First-principles data

## Ra2MnReO6 (R-3m, #166)
r²SCAN results
maximum local magnetic moment: 4.12 μB
magnetization: 0.16 T
Fermi-level spin polarization magnitude: 100 %
lowest energy among non-FM spin configurations, referenced to FM: 13 meV per magnetic atom

## TlMo2F7 (Fm-3m), transition: Néel
r2SCAN+U fit to orders, mean field results
Néel temperature in the mean-field approximation from a fit to the energies of magnetic configurations: 340 K

## TiGeSiO6 (Ima2, #46)
HSE06 results
volume per atom: 15.2 Å^3/atom

## TaNbI8 (Cc)
r2SCAN+D4 results
formation energy from the elements: -0.56 eV atom⁻¹

## Ca2Bi4O7I2 (Cm, #8)
r2SCAN+rVV10 results
theoretical density: 6.91 g/cc
cohesive energy: 4.17 eV atom⁻¹

## Ta4V2Ni3Si3 (Amm2, #38)
r²SCAN results
volume per atom: 13.5 Å^3/atom

## LaAuIn2 (Cmcm, #63)
PBE results
net spin moment: 0.00 Bohr magnetons per atom

## zircon-type ScAsO4 (I4_1/amd, #141)
HSE06 results
calculated Eg^dir: 6.00 eV

## Sr2BiFeO6 (P2_1/c, #14)
r2SCAN+U results
formation energy from the elements: -2.19 eV atom⁻¹

## Ba2Mn2CuGaP4 (P4_2/nmc, #137)
r²SCAN results
volume per atom: 20.9 Å^3/atom

## ScCo2B2 (I4/mmm, #139), compare: mixture
LDA against the same mixture results
LDA energy relative to the mixture of competing phases: -13 meV/atom

## CsAuCl3 (P4_2/n, #86)
r2SCAN+rVV10 results
theoretical density: 4.24 g/cc
signed distance to the hull of all other phases (positive above): 73 meV/atom
cohesive energy: 2.95 eV atom⁻¹

## PdReCl6 (R-3, #148)
r2SCAN+rVV10 results
maximum local magnetic moment: 1.40 μB
magnetization: 0.00 T

## Na4SiSe4 (Pnma, #62)
r2SCANh results
net spin moment: 0.00 Bohr magnetons per atom

## CrV5O6 (P-1, #2)
r2SCAN+U results
theoretical density: 5.46 g/cc
signed distance to the hull of all other phases (positive above): 51 meV/atom

## L21 Ni2MnIn
PBE results
calculated energy band gap: 0.00 eV